Simulation summary

With r²SCAN, we obtain for magnesium diffusing by the vacancy mechanism in trigonal V$_2$N (No. 162) (substitutional on the V site, paired with a V vacancy, chemical potentials limited by the elemental phases or spontaneous vacancy formation, competing compounds neglected) (remark: this method missed its lab check; diffusion in real samples may be far faster) a V-rich activation energy for diffusion via equilibrium vacancies of 5.25 eV and a N-rich activation energy for diffusion via equilibrium vacancies of 3.61 eV.
With PBEsol on r2SCAN geometries, we obtain for osmium diffusing by the vacancy mechanism in hexagonal V$_2$AlC (No. 194) (occupying the Al lattice site, associated with a missing Al atom) (remark: the same calculation in r2SCAN missed its lab check; diffusion in real samples may be far faster) an equilibrium-vacancy diffusion activation energy with μ_Al set to bulk Al of 4.31 eV.
With r²SCAN, we obtain for iridium diffusing by the vacancy mechanism in cubic TiN (No. 225) (Ti sublattice, paired with V_Ti, rich limits at the elemental references or the onset of spontaneous vacancy formation, other compounds not considered) (remark: this method missed its lab check; diffusion in real samples may be far faster) a Ti-rich activation energy for diffusion via equilibrium vacancies of 5.63 eV and a N-rich activation energy for diffusion via equilibrium vacancies of 3.42 eV.
With optB86b-vdW on r2SCAN geometries, we obtain for Os migration by the vacancy mechanism in Mo3Si (Pm-3n) (on Mo's site, paired with a vacancy of Mo, rich limits set by the pure elements or spontaneous vacancies, ignoring other compounds) (remark: the same calculation in r2SCAN missed its lab check; an upper bound; diffusion in real samples may be far faster) a Mo-rich activation energy for diffusion via equilibrium vacancies of 4.55 eV and a Si-rich activation energy for diffusion via equilibrium vacancies of 4.15 eV.
Calculations on calcium diffusing by the vacancy mechanism in cubic Ta (No. 229) (occupying the Ta lattice site, associated with a missing Ta atom) with PBEsol on r2SCAN geometries (remark: the same calculation in r2SCAN missed its lab check on differences between solutes; may not be converged with the cell's size) yield a Q with thermal equilibrium vacancies of 3.19 eV and an activation energy for diffusion with a frozen-in vacancy concentration of -0.08 eV.
With PBEsol on r2SCAN geometries, we obtain for rhodium diffusing by the vacancy mechanism in cubic TiC (No. 225) (Ti sublattice, paired with V_Ti, rich limits at the elemental references or the onset of spontaneous vacancy formation, other compounds not considered) (remark: the same calculation in r2SCAN missed its lab check; an upper bound; a lower path may be missing; diffusion in real samples may be far faster) a Ti-rich activation energy for diffusion via equilibrium vacancies of 9.24 eV and a C-rich activation energy for diffusion via equilibrium vacancies of 8.57 eV.
Calculations on beryllium diffusing by the vacancy mechanism in hexagonal Re (No. 194) (occupying the Re lattice site, associated with a missing Re atom) with r²SCAN (remark: this method missed its lab check on differences between solutes) yield a Q with thermal equilibrium vacancies of 4.64 eV and an activation energy for diffusion with a frozen-in vacancy concentration of 1.38 eV.
With r²SCAN, we obtain for rhenium diffusing by the vacancy mechanism in cubic RuSi (No. 221) (Si sublattice, paired with V_Si, rich limits at the elemental references or the onset of spontaneous vacancy formation, other compounds not considered) (remark: this method missed its lab check; may not be converged with the cell's size; diffusion in real samples may be far faster) a Ru-rich activation energy for diffusion via equilibrium vacancies of 2.26 eV and a Si-rich activation energy for diffusion via equilibrium vacancies of 2.53 eV.
With RPBE on r2SCAN geometries, we obtain for antimony diffusing by the vacancy mechanism in cubic RuTi (No. 221) (Ti sublattice, paired with V_Ti, rich limits at the elemental references or the onset of spontaneous vacancy formation, other compounds not considered) (remark: the same calculation in r2SCAN missed its lab check; diffusion in real samples may be far faster) a Ru-rich activation energy for diffusion via equilibrium vacancies of 4.18 eV and a Ti-rich activation energy for diffusion via equilibrium vacancies of 5.66 eV.
With optB86b-vdW on r2SCAN geometries, we obtain for indium diffusing by the vacancy mechanism in tetragonal Nb$_4$N$_3$ (No. 139) (Nb sublattice, paired with V_Nb, rich limits at the elemental references or the onset of spontaneous vacancy formation, other compounds not considered) (remark: the same calculation in r2SCAN missed its lab check; diffusion in real samples may be far faster) a Nb-rich activation energy for diffusion via equilibrium vacancies of 5.19 eV and a N-rich activation energy for diffusion via equilibrium vacancies of 3.17 eV.
Calculations on tin diffusing by the vacancy mechanism in hexagonal VN (No. 187) (substitutional on the V site, paired with a V vacancy, chemical potentials limited by the elemental phases or spontaneous vacancy formation, competing compounds neglected) with RPBE on r2SCAN geometries (remark: the same calculation in r2SCAN missed its lab check; a structure wasn't relaxed in its final electronic state; diffusion in real samples may be far faster) yield a V-rich activation energy for diffusion via equilibrium vacancies of 5.95 eV and a N-rich activation energy for diffusion via equilibrium vacancies of 4.00 eV.
Calculations on osmium diffusing by the vacancy mechanism in tetragonal Ti$_2$CN (No. 141) (ordered compound, not a random alloy, X_Ti–V_Ti pair (X = migrating atom)) with optB86b-vdW on r2SCAN geometries (remark: the same calculation in r2SCAN missed its lab check; diffusion in real samples may be far faster) yield an equilibrium-vacancy diffusion activation energy with μ_Ti set to bulk Ti of 9.64 eV.
Calculations on gallium diffusing by the vacancy mechanism in hexagonal Ti$_2$AlN (No. 194) (occupying the Al lattice site, associated with a missing Al atom) with PBEsol on r2SCAN geometries (remark: the same calculation in r2SCAN missed its lab check; diffusion in real samples may be far faster) yield an equilibrium-vacancy diffusion activation energy with μ_Al set to bulk Al of 3.87 eV.
Calculations on chromium diffusing by the vacancy mechanism in cubic ScAl (No. 221) (Al sublattice, paired with V_Al, rich limits at the elemental references or the onset of spontaneous vacancy formation, other compounds not considered) with optB86b-vdW on r2SCAN geometries (remark: the same calculation in r2SCAN missed its lab check; the whole cell distorts, so it may depend on the cell's size; an upper bound; diffusion in real samples may be far faster) yield a Sc-rich activation energy for diffusion via equilibrium vacancies of 3.13 eV and an Al-rich activation energy for diffusion via equilibrium vacancies of 4.08 eV.
With optB86b-vdW on r2SCAN geometries, we obtain for Zn migration by the vacancy mechanism in OsAl (Pm-3m) (on Al's site, paired with a vacancy of Al, rich limits set by the pure elements or spontaneous vacancies, ignoring other compounds) (remark: the same calculation in r2SCAN missed its lab check; an upper bound; diffusion in real samples may be far faster) an Os-rich activation energy for diffusion via equilibrium vacancies of 5.64 eV and an Al-rich activation energy for diffusion via equilibrium vacancies of 6.38 eV.
Calculations on yttrium diffusing by the vacancy mechanism in trigonal Nb$_2$N (No. 162) (Nb sublattice, paired with V_Nb, rich limits at the elemental references or the onset of spontaneous vacancy formation, other compounds not considered) with optB86b-vdW on r2SCAN geometries (remark: the same calculation in r2SCAN missed its lab check; diffusion in real samples may be far faster) yield a Nb-rich activation energy for diffusion via equilibrium vacancies of 6.30 eV and a N-rich activation energy for diffusion via equilibrium vacancies of 4.72 eV.